Simulation summary

SiH$_{3}$CH$_{3}$ adsorbed on Ni-terminated δ-Ni$_{2}$Si(100) (axes b < a < c) precovered with 2.9 PF$_{3}$ per nm², A = 1.05 nm²; RPBE//rev-vdW-DF2 (remark: the same calculation in rev-vdW-DF2 missed its lab check on clean surfaces; it may split as it lands); ΔE$_{ads}$ (negative for stable adsorption): -0.86 eV; adsorption energy difference from the bare surface (positive if weaker): 0.19 eV
AlRu (Pm-3m), randomly placed In atoms on Ru sites, c = 11.8/100 per lattice site, or 24% relative to Ru sites only; LDA on PBEsol geometries; DOS at E$_{F}$: 0.32 states/(eV atom)
zinc-blende GaAs, Pd dopant on a Ga site ($\mathrm{Pd_{Ga}}$), lowest-energy configuration for each charge state; DD-r2SCAN (remark: the spin is unsure); diagonal component of the isotropic elastic dipole tensor, P$_{11}$ = P$_{22}$ = P$_{33}$ (charge state 0, positive for lattice expansion): 0.2 eV
splitting of surface-bound SiH$_{3}$CH$_{3}$ into adsorbed SiH$_{2}$CH$_{3}$ and one hydrogen adatom on the silicon-terminated (111) face of NiSi$_{2}$ precovered with 9.5 chlorine atoms per square nanometer, A = 1.15 nm²; rev-vdW-DF2 (remark: this method missed its lab check on clean surfaces' barriers; the surface itself rearranges; the layer rearranges into a higher form than its reference, and a lower one may exist; it binds differently on the clean surface); ΔE$_{a}$,app (covered − clean), with gas-phase reference states: 1.00 eV
WBr5/Zn(C2H5)2 thermal ALD process for W on W(110), doses: 10 Pa for 2 s then 100 Pa for 10 s, with 5 s purges; a mean-field microkinetic model on RPBE//rev-vdW-DF2 (worse than guessing on published processes) (remark: this model missed its lab check; no growth of W, with solid C favoured; that may be false, as this functional puts deposition too far uphill); net growth per cycle (GPC) of W at 200 °C: 0.00 atoms/nm²; net growth per cycle (GPC) of W at 300 °C: 0.00 atoms/nm²; net growth per cycle (GPC) of W at 400 °C: 0.00 atoms/nm²
one Ca atom on free-standing monolayer 1T-TiS2 with two S vacancies, one in each face and as close as they can be; HSE06+rVV10 on r2SCAN+rVV10 geometries (remark: not checked against measurements; the empty opening is metastable; the highest hop lies on one face, not in the crossing; assumes that the spin changes freely); permeation barrier across the sheet, referenced to the landing site: 1.49 eV
amorphous InGaZnO4 (cooled at 3 K/ps), nearest metal to an H on metal at an O vacancy holding two H (charge 0); HSE06 ΔSCF on r2SCAN geometries (remark: not checked against measurements; a learned potential made the glass; some sites include a lasting rearrangement of the glass); In 3d XPS binding-energy shift from the element's average in the defect-free film (mean over 7 In-occupied sites): 0.05 eV; In 3d BE shift vs. the defect-free film's In mean (lowest of 7 In sites): -0.32 eV
a single Mo adatom on Ta(110) with Co in a quarter of its top layer; transition-state theory on r2SCAN+rVV10 with PBEsol's prefactor (remark: not checked against measurements; the adatom is metastable, as it's lower once it enters or rearranges the surface; the slab's magnetism may be an artefact; the added element's arrangement is assumed; the prefactor is assumed, and may be tenfold off); Γ$_{ex}$ per path for adatom exchange with a surface atom at 25 °C: 2e+06 s⁻¹; Γ$_{ex}$ per path for adatom exchange with a surface atom at 100 °C: 3.7e+07 s⁻¹; Γ$_{ex}$ per path for adatom exchange with a surface atom at 250 °C: 1.1e+09 s⁻¹; Γ$_{ex}$ per path for adatom exchange with a surface atom at 400 °C: 6.8e+09 s⁻¹
amorphous Ga-Zn-O with Ga:Zn = 2:1, O atom (of those within 4 Å) whose 1s level changes most at an O vacancy (charge 0); LAK with a full core hole on r2SCAN geometries (remark: such values missed their lab check; a learned potential made the glass; some sites include a lasting rearrangement of the glass); 1σ width of the distribution of O K-edge absorption centroid shifts over 32 sites: 0.17 eV; O K-edge absorption centroid shift relative to the same atom without the defect, averaged over the 11 sites coordinated by 2 Ga and 1 Zn: 0.11 eV; site-matched ΔE$_{c}$ of the O K edge relative to the pristine host, averaged over 13 sites bonded to 3 Ga: 0.02 eV; O K-edge absorption centroid shift relative to the same atom without the defect, averaged over the 3 sites coordinated by 1 Ga and 3 Zn: -0.21 eV
O/Al(111) at a coverage of 7.3 atoms/nm², recoil ejection of O from the surface, single recoil event of 10.56 eV, outermost O knocked outward at 0° to the surface normal, 3 O-Al bonds to the substrate, 0.83 nm² supercell at 0 K; r2SCAN molecular dynamics; O rise (t = 4.87 fs): 0.54 angstrom; O rise (t = 10.37 fs): 1.07 angstrom; O rise (t = 15.98 fs): 1.51 angstrom; O rise (t = 24.37 fs): 2.04 angstrom; O rise (t = 34.43 fs): 2.57 angstrom; O rise (t = 44.12 fs): 3.01 angstrom
amorphous In-Zn-O with In:Zn = 1:1, In atom (bonded to 5 O; 2.95 Å from the defect) at an O vacancy with one H 2.3 Å away (charge -1; as H on metal; the missing O was bonded to 1 In and 3 Zn; the metals nearest to the vacant site are In at 1.9 Å, Zn at 2.0 Å, Zn at 2.2 Å, Zn at 2.2 Å and In at 3.0 Å); LAK on r2SCAN geometries (remark: such values missed their lab check, which had only other elements; a learned potential made the glass; it may ionize in a larger cell; metals trap two of the electrons, and in HSE06 such forms are almost never as stable as charge +1); ¹¹⁵In NQCC (C_Q): 268 MHz
amorphous HfO2 on amorphous In3GaZn2O8, O atom (bonded to 3 Hf at 2.00 to 2.21 Å; 0.3 Å from the defect's centre; 4.3 Å into the amorphous HfO2 from the interface) at an O vacancy (charge +2; 4.4 Å into the amorphous HfO2 from the interface) in a stack; PBEsol ΔSCF on HSE06 geometries (remark: atoms' shifts narrowly missed their lab check; one small model of the interface; includes a wider rearrangement of the stack; atoms move off their sites; the defect has rebonded away from its first site); O 1s BE shift (reference: mean peak position inside the amorphous HfO$_{2}$, defect absent): 0.42 eV; O 1s binding energy shift due to initial-state effects, relative to the line averaged over the interior of the amorphous HfO$_{2}$ before the defect is introduced: 0.50 eV; final-state shift ΔE$_{FS}$(O 1s) vs. the mean line inside a-HfO$_{2}$ without the defect: -0.08 eV
the reaction CH3OH* → CH3O* + H* on Ru(0001) precovered with 0.6 cymene per nm², 1.59 nm² cell, cymene: p-cymene; harmonic transition-state theory on rev-vdW-DF2 (remark: this method missed its lab check on clean surfaces' barriers; any barrier to entering the layer is left out); base-10 logarithm of the reaction probability per incident gas molecule at 300 °C, if not blocked by the layer: -1.8
Si dangling bond with two Si and one O back bonds near the Si(001)/Al$_{2}$O$_{3}$ interface, 0.6 Å into the Si from interface 1, the upper (001) face of Si against Al2O3, total charge 0, reaction: among the atoms of Si-H + HCl, a step that breaks Si-H and O-H and forms Si-Cl, Al-O and H-H; HSE (remark: one path at one site in one model; not checked against measurements); initial-state energy relative to the isolated neutral passivated site and gas-phase HCl: 0.19 eV
an N vacancy near the interface of SiO2 on GaN(1-100), 0.5 Å into the GaN from interface 1, at a site bonded to 3 Ga + 1 Si; HSE (remark: one site in one model; a metastable level; the defect moves or rebonds away from this site; includes a wider rearrangement of the stack; this method missed its lab check; includes rebonding); vertical charge transition level above the GaN VBM (charge +2 → +3): 0.26 eV; E(q = +3, geometry of q = +2) − E(q = +3, relaxed geometry): 1.82 eV; mass-weighted structural difference between the equilibrium geometries in charge states +3 and +2: 9.9 amu^½ Å
atomic-Cl-covered Al/Cu-terminated η2-CuAl(001) surface (axes b < c < a), A = 1.23 nm²; RPBE//rev-vdW-DF2 (remark: not checked against measurements; the surface itself rearranges); mean formation energy per adsorbate at 8.1 per nm², against Cl$_{2}$(g): -1.88 eV; mean formation energy per adsorbate at 9.7 per nm², against Cl$_{2}$(g): -1.69 eV
gas-phase ligand exchange Ta((CH3)3CN)(N(CH3)2)3 + SiH(CH3)3 → TaH((CH3)3CN)(N(CH3)2)2 + Si(CH3)3(N(CH3)2); ωB97X-D3(BJ); activation entropy at 298 K and 1 bar relative to the separated reactants on the singlet surface: -214.7 J/(mol K); ΔZPVE from the separated reactants to the singlet TS: 10.5 kJ mol⁻¹
gas-phase reaction of PtCl2(CO)2 with Al(N(CH3)2)3 giving Pt(N(CH3)2)Cl(CO)2 and Al(N(CH3)2)2Cl by ligand exchange; PBE0-D3(BJ)//ωB97X-D3(BJ) (remark: not checked against measurements); ΔH$_{rxn}$ at 298 K: -0.4 kJ mol⁻¹
a shorted capacitor of polar (Pca21) ZrO2 (001) between W(110) electrodes, 8 cation planes thick, bcc W strained to fit the film, abrupt single-domain model, polarization counted from cubic fluorite, with 1/2 H added for each outermost cation at its top interface, polarized toward the top interface, planes counted from the interface that the polarization points away from; r2SCAN+rVV10 (remark: not checked against measurements); Bader charge averaged over the cations in cation plane 7: 2.68 e; Bader charge averaged over the cations in cation plane 8: 2.36 e
reaction Rh(hfac)(CO)2* + H* → Rh(CO)2* + Hhfac* on Rh(211), Hhfac: hexafluoroacetylacetone (enol), hfac: hexafluoroacetylacetonate; harmonic transition-state theory on rev-vdW-DF2 (remark: this method missed its lab check on barriers; only an estimate, as no saddle converged); log10 of the forward rate constant in site⁻¹ s⁻¹ at 200 °C and unit coverages: 4.4; log10 of the forward rate constant in site⁻¹ s⁻¹ at 300 °C and unit coverages: 5.9; log10 of the forward rate constant in site⁻¹ s⁻¹ at 400 °C and unit coverages: 7.0; log10 of the reverse rate coefficient in s⁻¹ per surface site at 300 °C, for unit coverages of the reacting species: 5.2
F-terminated bixbyite In$_{2}$O$_{3}$(111) (3.4 F nm⁻²), top In atom (originally bonded to 3 O and 3 F) carrying 2 tfac (the surface has 2 F fewer; tfac = trifluoroacetylacetonate), cell area 1.78 nm²; r2SCAN+rVV10 (remark: a state may be metastable); q$_{Bader}$(In): 1.99 e; combined Bader charge of the ligands: -1.49 e; outward shift of the In atom: 0.08 angstrom; shortest bond length between the In atom and the surface: 2.09 angstrom; number of surface atoms still bonded to the In atom: 4
single-silanol-terminated (101) surface of α-cristobalite SiO$_{2}$ with a hydroxyl density of 4.9 nm⁻², etch step (*O)3SiF + HCl(g) + NH3(g) → (*O)2SiClF + *OH + NH3(g) (HCl breaking the Si-O back bond, with NH3 as the proton's relay), in-plane cell area of 1.63 nm²; RPBE//r2SCAN+rVV10 (remark: not checked against measurements); overall reaction energy (isolated reactants to isolated products): 1.09 eV; energy of the separated products relative to the separated reactants for the best site found: 0.49 eV
amorphous 1:3:2 indium-gallium-zinc oxide, metal with a share of the trapped electrons at interstitial H (charge -1; with two electrons trapped on metals); LAK on r2SCAN geometries (remark: such values missed their lab check, which had only other elements; a learned potential made the glass; some sites may ionize in a larger cell; some sites include a lasting rearrangement of the glass; most sites are probably less stable than at charge +1); ¹¹⁵In NMR quadrupolar coupling magnitude abs(C_Q), averaged over the 6 sites with 5 In–O bonds each: 334 MHz
amorphous 2:3:1 indium-gallium-zinc oxide, Ga atom (bonded to 4 O; 3.10 Å from the defect) at interstitial H (charge -1; as H on metal; nearest metals Ga at 1.6 Å, In at 2.0 Å, Zn at 3.0 Å, Ga at 3.1 Å and In at 3.5 Å); r²SCAN (remark: not checked against measurements; a learned potential made the glass; usually not the lowest form at this charge; includes a lasting rearrangement of the glass; without the cell's charged background, about 0.2 eV higher per unit of positive charge; with the core hole its sign may differ); initial-state Ga 1s core-level binding energy shift relative to the Ga average in the defect-free film: 0.07 eV; ΔE$_{B}$(Ga 1s, initial state) with respect to the same site in the defect-free cell: 0.05 eV
an O vacancy with added N near the interface of Al2SiO5 on GaN(0001), 0.8 Å into the amorphous Al2SiO5 from interface 1, the Ga face, (0001), of GaN against Al2SiO5; r²SCAN (remark: one site in one model; the same calculation in HSE06 missed its lab check); +2/0 CTL relative to the GaN VBM: 0.63 eV; 0/-1 CTL relative to the GaN VBM: 1.63 eV
gaseous Al(CH3)BrCl; ωB97X-D3(BJ); μ: 2.08 D
sinoite (Si$_{2}$N$_{2}$O), P dopant on a Si site adjacent to a F dopant on an O site ($\mathrm{P_{Si}}$–$\mathrm{F_{O}}$), charge -1, spin 1/2, about C1 symmetry, nucleus: Si with 1 O at 1.64 Å and 3 N at 1.66 to 1.76 Å, 3.42 Å from the atom with the most spin, mean of 2 alike; PBEsol on HSE06 geometries (remark: this charge is never the stable one); N↑ − N↓ in the atom's Voronoi cell: 0.020 electrons
gaseous GaCl2(NEt2), name: dichloro(diethylamido)gallium; G0W0@ωB97X-D3(BJ)//ωB97X-D3(BJ) (remark: not checked against measurements); electron binding energy of occupied level 8, numbered downward from the highest with degenerate levels taken together: 13.2 eV; electron binding energy of occupied level 9, numbered downward from the highest with degenerate levels taken together: 13.5 eV; electron binding energy of occupied level 10, numbered downward from the highest with degenerate levels taken together: 14.4 eV; electron binding energy of occupied level 11, numbered downward from the highest with degenerate levels taken together: 14.4 eV; electron binding energy of occupied level 12, numbered downward from the highest with degenerate levels taken together: 15.1 eV; electron binding energy of occupied level 13, numbered downward from the highest with degenerate levels taken together: 15.3 eV
Si(111), with one OH on each top Si atom, band of the O-H stretch of hydrogen-bonded OH bonded to Si (2 modes per cell) at the reacting site after the step O-H* + MoO2Cl2 → O-MoO2Cl* + HCl, 1.2 nm² cell; rev-vdW-DF2 (remark: an idealized termination; the product may have lower forms); intensity-weighted band center in the harmonic approximation: 3439 cm⁻¹
reaction Al(Me-amd)(C2H5)* → Al(Me-amd)* + C2H5* on Al-terminated Ni2Al3(10-11), Me-amd: N,N'-dimethylacetamidinate; optB88-vdW//rev-vdW-DF2 (remark: this method puts whole depositions too far uphill); reaction energy with each species adsorbed separately: 0.19 eV
Si (Fd-3m) with Be on 1.56% of the Si sites (7.7×10²⁰ cm⁻³), periodic array of neutral dopants, at the undoped r2SCAN lattice, no spin-orbit coupling; LAK on r2SCAN geometries (remark: not checked against measurements); rigid-band E$_{V}$ − E$_{F}$ of the undoped host at the same hole density: 0.392 eV; density of states at E$_{F}$ with the host bands unperturbed and E$_{F}$ shifted to give the same hole concentration: 6.4e+21 per eV per cm³
free-standing wurtzite (P6_3mc) ZnO(0001) slab with 6 cation layers, 2×2 cell, adsorbates: OH⁻ (positive face) and H⁺ (negative face), coverage 1 per 36 Å² on each face; LDA on r2SCAN+rVV10 geometries (remark: not checked against measurements; unsure, as the film's gap is nearly or fully closed in r2SCAN+rVV10; includes the effect of the field from its faces' net charge); slab energy in excess of the bulk crystal and free H$_{2}$O at 0 K, divided by the total area of both surfaces: 0.953 J m⁻²; energy with respect to bulk wurtzite (P63mc) and gas-phase H$_{2}$O at 0 K: 179.3 meV per cation